DFT results

At the r²SCAN level, tetragonal GaNbTe (space group P4/nmm, #129) shows a net magnetization of 0.00 μB/atom.
At the r²SCAN level, tetragonal ThIrSi3 (space group I4mm, #107) shows a volume per atom of 17.7 Å³/atom.
According to GGA-PBEsol, monoclinic LaBiNb2O8 (space group C2, #5) has a maximum longitudinal piezoelectric stress coefficient of 1.79 C/m2, a maximum longitudinal piezoelectric strain coefficient of 20.9 pC/N, a largest g_33 over all crystal orientations of 59.9 mV m/N, a max. piezoelectric shear coefficient d_shear of 37.8 pC/N, a hydrostatic charge constant (d_h) of 0.2 pC/N and a maximum thickness-extensional electromechanical coupling k_t² of 5.2 %.
At the r2SCAN+rVV10 level, Au3ScCl6 (space group R-3) shows a formation energy per atom of -1.16 eV atom⁻¹.
At the linear response in r2SCAN level, CrB-type strontium monosilicide shows an e-ph coupling parameter λ from the r²SCAN meta-GGA of 0.18.
According to r²SCAN, monoclinic Sb2O3(TeO3) (space group P21, #4) has a formation energy per atom of -1.31 eV atom⁻¹.
According to r2SCAN+rVV10, tetragonal LiBF4 (lithium tetrafluoroborate) (space group I41/amd, #141) (remark: without LO-TO splitting) has a top zone-centre optical mode of 1093 cm^-1.
According to linear response in PBEsol, cubic Ba2SrCa (space group Fm-3m, #225) has a λ_ep of 0.30.